Simulation summary

HSE06 predicts that In2GaAlAs3P (Cm) (ε_biax = +2% in the (001) plane, all other strains zero) has a calculated lowest direct bandgap of 1.051 eV, an energy difference ΔE with respect to the unstrained lattice of 9.570 meV atom⁻¹ and an average in-plane stress (tensile positive) of 2.950 GPa.
HSE06 gives orthorhombic LaGaO3 (under biaxial strain of +0.75% in the (001) plane) a calculated lowest direct bandgap of 5.500 eV. As measured, unstrained LaGaO3 (orthorhombic perovskite, Pnma) has a band gap of 4.4 eV.
MGGAC gives LiBeN (P21/c) a calculated lowest direct bandgap of 3.813 eV.
DD-PBE0 gives BSF (P3m1) (in the BSeF lattice) a calculated lowest direct bandgap of 6.080 eV.
OFR2 gives Ga4Al2PSb5 (P3m1) (remark: doubtful: the gap is so narrow that the bands may be crossed or inverted) a calculated lowest direct bandgap of 0.047 eV.
HSE06 gives Zn3HgS3Te (Pmm2) (in the Cd3HgS3Te lattice) a calculated lowest direct bandgap of 0.704 eV.
mBEEF gives SrCa2As2 (P-3m1) a calculated lowest direct bandgap of 2.532 eV.
LDA gives InGa5P6 (R3) a calculated lowest direct bandgap of 1.134 eV.
HSE06 predicts that HfRuIrAl (F-43m) has a calculated lowest direct bandgap of 0.674 eV.
r2SCAN gives Hg2Zn2SSe3 (R3m) (remark: doubtful: the gap is so narrow that the bands may be crossed or inverted) a calculated lowest direct bandgap of 0.089 eV.
HISS predicts that MgPb3Sn2Se6 (P3m1) (under +3.6% shear between [11-20] and [1-100]) (remark: doubtful: the cells may differ in a second way, such as a distortion that only some of them made, so their differences needn't come from the stated change) has a calculated lowest direct bandgap of 0.537 eV, an energy difference ΔE with respect to the unstrained lattice of 1.894 meV atom⁻¹ and a shear stress σs of 0.735 GPa.
GW (G0W0 from r2SCAN) gives Rb3Al2GaBi3H3 (R3) (ε_[1-100] = +3%, uniaxial) a calculated lowest direct bandgap of 0.808 eV.